{"formula": "Zr19Te36", "sg": "P-3m1, No. 164", "xc": "r2SCAN", "E_f [eV/atom]": -1.0}
{"formula": "ScReIr6", "sg": "Fm-3m", "xc": "r2SCAN", "E_f [eV/atom]": -0.5}
{"formula": "Sr8Ru15P16", "sg": "P-4m2, No. 115", "xc": "r2SCAN", "E_f [eV/atom]": -1.0}
{"formula": "BiZnO2F", "sg": "P4mm, No. 99", "xc": "r2SCAN+rVV10", "E_f [eV/atom]": -1.8}
{"formula": "BaCuAs", "sg": "P63/mmc, No. 194", "xc": "r2SCAN+rVV10", "E_f [eV/atom]": -0.9}
{"formula": "Ta4W3As2", "sg": "I4/mmm, No. 139", "xc": "r2SCAN", "E_f [eV/atom]": -0.3}
{"formula": "Y3Cu5", "sg": "Cmcm, No. 63", "xc": "r2SCAN", "E_f [eV/atom]": -0.2}
{"formula": "ZnGe2F6", "sg": "Pmn21, No. 31", "xc": "r2SCAN+rVV10", "E_f [eV/atom]": -2.3}